| compound | case | method | remark | c-axis optical effective mass of the undoped host at the same electron density in the rigid-band approximation [m_e] | in-plane (⊥ c) electron optical mass for the rigid-band host at equal carrier concentration [m_e] |
|---|---|---|---|---|---|
| SnO2 (P42/mnm) with Sb on 2.08% of the Sn sites (5.7×10²⁰ cm⁻³) | periodic array of neutral dopants, at the undoped r2SCAN lattice, no spin-orbit coupling | r2SCAN meta-GGA | the same calculation in HSE06 missed its lab check | 0.303 | 0.369 |
| Si3Ge (P-4m2) with As on 12.5% of the Ge sites (1.5×10²¹ cm⁻³) | ordered alloy, periodic array of neutral dopants, at the undoped r2SCAN lattice, no spin-orbit coupling | r2SCAN meta-GGA | the same calculation in HSE06 missed its lab check | 0.491 | 0.447 |